At the DFT-LDA level, Hf₀.₅Zr₀.₅O₂:V,N (P21/c monoclinic) with 12.5% cation-site V and 6.25% anion-site N (fully relaxed, single Hf₁₄Zr₁₄V₄O₆₀N₄ SQS) shows a mean static permittivity (at fixed strain) of 20.1, a lowest principal static permittivity (at fixed strain) of 16.2, a middle principal static permittivity (at fixed strain) of 21.6 and a highest principal static permittivity (at fixed strain) of 22.6. At the DFT-LDA level, the rutile phase of TiO₂ ((101) film coherently strained to WO₂, space group P1, axes of the ideal rutile cell, single domain at 0 K and constant strain) (remark: the same calculation in r2SCAN+rVV10 missed its lab check; undoped rutile TiO2 comes out much too soft) shows a mean static permittivity of 117, a static permittivity normal to the film of 111, a static permittivity along a of 81.5, a static permittivity along b of 93.0 and a static permittivity along c of 176. At the DFT-LDA level, polar o-Hf₀.₅Zr₀.₅O₂ with 18.8% of the cations replaced by Ga and 4.69% of the O sites left vacant as compensation (fully relaxed, single Hf₁₃Zr₁₃Ga₆O₆₁ SQS) shows a mean static permittivity (at fixed strain) of 22.7, a static permittivity along the long axis a (at fixed strain) of 20.9, a static permittivity along b (at fixed strain) of 23.9 and a static permittivity along the polar axis c (at fixed strain) of 23.4. At the DFT-LDA level, oxygen-deficient Ga-doped rutile TiO₂ (2 Ti-site Ga and 1 O vacancy in 8 f.u.) (film orientation: (001), biaxial strain: 0%, space group: Cm, configuration: lowest in energy found, axes: ideal rutile with a ≤ b, conditions: single domain, 0 K, fixed strain) (remark: the same calculation in r2SCAN+rVV10 missed its lab check; functionals disagree on whether it's polar; undoped rutile TiO2 comes out much too soft) shows a mean static permittivity of 103, a static permittivity normal to the film of 52.8, a static permittivity along a of 128, a static permittivity along b of 128 and a static permittivity along c of 52.9.